gaseous Mo(CO)(PH3), name: carbonyl(phosphine)molybdenum / binary-encounter-Bethe (BEB) theory on G0W0 levels//ωB97X-D3(BJ) (remark: not checked against measurements; a ground state's spin is unsure) / σ_max (total electron-impact ionization) 17.2 Å² / electron energy at which the ionization cross section peaks 64 eV
Si–Si bond scission by HF2⁻ in water for the silicon model cluster Si(SiH3)F2–SiH3, 4 further explicit waters, etchant at 1 mol/L, associative path / r2SCAN-D4/SMD//B3LYP-D4 (remark: this method missed its lab check; in ωB97M-V/SMD it lies below a neighboring minimum, so is no barrier from that side) / fourth transition-state free energy with respect to infinitely separated reactants (2 hydrogen transfers, 25 °C) 13.3 kJ/mol
fluorinated wurtzite ZnO(10-10), with 11.9 F per nm², Br atom (bonded to 2 Zn of the surface; accepting an H bond from O) of reacted HBr (split into Br (on Zn) and H (on O)), coverage 0.75 per nm² / r2SCAN on r2SCAN+rVV10 geometries (remark: the surface is metastable, as it has a lower form; other products may be lower) / Bader charge on Br in the ground state -0.54 e / Q_Bader of Br (final state, incl. core-hole charge) 0.12 e / Bader electrons gained by the adsorbate upon core-hole creation (overestimates the charge transfer) 0.34
monoclinic HfO2, (Ta_Hf–N_O) defect complex, charge -1, spin 1/2, on the O site with 4 Hf at a mean 2.20 Å, about C1 symmetry, nucleus: Hf with 7 O at 2.05 to 2.24 Å, 3.44 Å from the atom with the most spin / hybrid DFT (HSE06) (remark: hardly checked against measurements for such a metal; the isotropic part lacks core polarization) / ¹⁷⁷Hf isotropic hyperfine parameter a_iso 19.2 MHz / dipolar ¹⁷⁷Hf hyperfine coupling constant T (A∥ = a_iso + 2T) -0.39 MHz
aqueous cleavage of the Si-Cl bond of Si(SiH3)3-Cl (a cluster model of silicon after a halogen's etch) by HO2⁻ (keeping its O-O bond), 3 further explicit waters, etchant at 1 mol/L, associative path / r2SCAN-D4/SMD//B3LYP-D4 (remark: this method missed its lab check; rough, as its top isn't a saddle) / activation free energy at 25 °C (largest rise from the reactants or any earlier minimum) 17.8 kJ/mol / log10(k_Eyring/s⁻¹) per bond at 25 °C with 1 mol/L etchant 9.7
6-cation-layer free-standing (100) slab of α-PbO2-structured GeO2 (Pbcn), indexed on a 4.3 × 5.3 × 4.8 Å cell, with 1 H2O taken up on each face per 25 Å² cell / r2SCAN on r2SCAN+rVV10 geometries (remark: the same calculation in r2SCAN+rVV10 missed its lab check) / surface energy (mean of both faces, relative to the crystal and free H2O at 0 K) 0.51 J/m^2 / ΔE per adsorbed H2O with respect to the clean film (negative when adsorption is favored) -2.061 eV
monoclinic Ga2O3, Ag_Ga center, charge 0, spin 1, on the Ga site with 6 O at a mean 2.00 Å, about Cs symmetry, nucleus: O with 2 Ga at 1.81 to 1.82 Å and 1 Ag at 2.08 Å, 2.08 Å from the atom with the most spin / r2SCAN on HSE06 geometries / ¹⁷O quadrupolar coupling constant CQ 7.41 MHz / Voronoi spin population of the atom 0.140 electrons
a-Al2O3 on a-InGa3Zn2O8, Ga atom (bonded to 4 O at 1.80 to 1.87 Å; 2.0 Å from the defect's centre; 5.2 Å into the amorphous InGa3Zn2O8 from the interface) at an O vacancy (charge +2; 6.5 Å into the amorphous InGa3Zn2O8 from the interface) in a stack / HSE06 ΔSCF (remark: atoms' shifts narrowly missed their lab check; one small model of the interface; includes a wider rearrangement of the stack; atoms move off their sites) / change in the same atom's Ga 2p binding energy on introducing the defect 1.12 eV
β-PbF2 (111) surface, reaction Pb(py)2* + 2 F* → Pb vacancy + PbF2(py)2(g) (py = pyridine) at a top Pb atom (originally bonded to 7 F), 1.35 nm² cell / rev-vdW-DF2//r2SCAN+rVV10 (remark: not checked against measurements; a state may be metastable; crowded by its periodic images; the vacancy's form may be peculiar to r2SCAN+rVV10) / energy to desorb the etch product 2.59 eV
monoclinic ZrO2 (No. 14), (La_Zr–C_O) defect complex, charge 0, spin 1/2, on the O site with 4 Zr at a mean 2.21 Å, about C1 symmetry, nucleus: Zr with 6 O at 2.03 to 2.22 Å and 1 C at 2.54 Å, 2.54 Å from the atom with the most spin / hybrid DFT (HSE06) / f-projected spin magnetization within the atom's PAW sphere 0.001 electrons
ordered In0.5Al0.5P (No. 115), H_P center / r2SCAN with HSE06 band edges (remark: a charge may not be stable) / E(-1/-2) - E_VBM 2.04 eV / E_CBM - E(-1/-2) 0.23 eV
2H-WSe2, (H_i–V_Se) defect complex, 2H polytype, at the measured lattice, charge 0, Cs symmetry, local vibrational mode: the 3rd highest of 3, a bend or wag of H across its bonds to W and W / hybrid DFT (HSE06) / harm. freq. 512 cm^-1